DFT results

When NaCl-type AlN with 12.5% Zn and 12.5% Zr substitution on the cation sublattice (stress-free, one quasi-random Al36Zn6Zr6N48 cell) is calculated with r2SCAN+rVV10, the volume per cation site is 18.13 Å³.
When zinc-blende-type ZnO alloyed with Li and In at cation fractions of 8.33% and 8.33%, respectively (stress-free, one quasi-random Zn40Li4In4O48 cell) is calculated with r2SCAN+rVV10, the volume per cation site is 23.73 Å³.
We ran r2SCAN+rVV10 on Ti-alloyed polar Pca2₁ Hf<sub>0.5</sub>Zr<sub>0.5</sub>O<sub>2</sub> with Ti on 6.25% of cation sites ((111) film at +2% biaxial strain, one quasi-random Hf15Zr15Ti2O64 cell, uniform polarization reversal through the tetragonal structure) and found that its volume per cation site (at the transition state) is 33.80 Å³ and its theoretical band gap (at the transition state) is 3.51 eV.
We ran r2SCAN+rVV10 on GaN (wurtzite), Be content 16.7% and Sn content 16.7% of cation sites (stress-free, one quasi-random Ga32Be8Sn8N48 cell, lowest unconstrained path found for polarization reversal in 48 formula units) and found that its volume per cation site (at the transition state) is 23.07 Å³, its c/a ratio (at the transition state) is 1.646 and its theoretical band gap (at the transition state) is 1.37 eV.